perovskite-type LaAlO3, (110) film at 0% biaxial strain, space group R-3c by r²SCAN+rVV10 (remark: not checked against measurements; its symmetry isn't settled) → calculated band-gap energy 4.3 eV
indium nitride InN, Zn_In defect, with chemical potentials relative to the elements of -0.03 eV for Zn and 0 eV for In by r²SCAN with HSE06 band edges (remark: an unsure finite-size correction; not checked against measurements) → defect formation energy of the 0 charge state for EF at the valence band edge 2.17 eV, defect formation energy of the -1 charge state for EF at the valence band edge 2.27 eV, ΔHf (EF = E_VBM + Eg/2) 1.93 eV
gaseous RhCp(CO)(NMe3)⁺, cation of: carbonyl(cyclopentadienyl)(trimethylamine)rhodium by ωB97M-V//ωB97X-D3(BJ) → ground state multiplicity M 2
freestanding Hf0.5Zr0.5O2 membrane with (-111) faces and 5 cation layers, derived from the monoclinic P21/c polymorph, Hf and Zr in alternate planes, with 3 HCl taken up on each face per 44 Å² cell by one-shot HSE06 on r²SCAN+rVV10 orbitals and geometries (remark: not checked against measurements; sensitive to the arrangement of H; the k-mesh can miss a band edge) → χ (bulk CBM, two-surface average) 4.03 eV
zinc blende GaN co-doped with 16.7% Mg and 16.7% Zr on the cation sites, stress-free, one quasi-random Ga32Mg8Zr8N48 cell by DFT-PBEsol (remark: not checked against measurements; sensitive to the k-mesh or electronic state) → ΔE relative to wurtzite 27.0 meV per formula unit
lone rhenium atom on a free-standing one-layer 1H-WSe2 membrane with one vacant Se column (two Se atoms missing) by r²SCAN+rVV10 (remark: not checked against measurements; leaving the opening costs more) → cross-layer diffusion barrier starting at the landing site 1.15 eV, trans-sheet penetration energy barrier measured from the deepest adsorption or binding site 1.33 eV
rutile-phase TiO2, (001) film at -0.5% biaxial strain, space group P42/mnm, the ideal rutile cell's axes a ≤ b, single domain at 0 K and fixed strain by r²SCAN+rVV10 with PBEsol's Born charges and ε∞ (remark: this method missed its lab check; functionals disagree over twofold along one direction; undoped rutile TiO2 comes out much too soft) → mean static dielectric constant ε0 271, out-of-plane ε(0) 368, zero-frequency relative permittivity along a 223, static κ along the b axis 223, static dielectric constant along c 368
clean W(110) vs. amorphous SiO2 with 4.1 OH/nm², initial uptake of trichloro(cyclopentadienyl)hafnium after the inhibitor aniline (100 Pa; a full layer wherever it stays), precursor at 10 Pa by transition-state theory on r²SCAN+rVV10 (no better than guessing on published processes) (remark: this method missed its lab check on sticking probabilities; first steps on ideal surfaces, not a film's selectivity; one patch of a glass that a learned potential made; the slab has a lower form; this approach missed its lab check on selectivity; uptake on SiO2 may be too low; uptake on W(110) may be too high) → orders of magnitude by which uptake on W(110) is faster than on SiO2 at 150 °C 1.2, orders of magnitude by which uptake on W(110) is faster than on SiO2 at 250 °C 2.1, orders of magnitude by which uptake on W(110) is faster than on SiO2 at 350 °C 2.3